Computed values

According to r2SCAN, cubic Ba4O3 (P-43m, No. 215) has a V/N of 31.8 Å^3/atom.

According to HSE06, Ca2AgAu3In2 (P-4m2) has a V/N of 21.6 Å^3/atom.

According to optB88-vdW, trigonal HfZrTiS6 (P312, No. 149) has a calculated band gap E_g of 0.47 eV.

According to r2SCAN, Lu3Pd6AgAu2 (C2/m) has a mass density of 13.41 g/cm^3, a mean nearest-neighbour distance of 2.861 Å, a unit-cell parameter a of 9.856 Å, a b-axis lattice constant of 5.899 Å, a c of 7.104 Å and a cell angle beta (conventional cell) of 92.93 deg.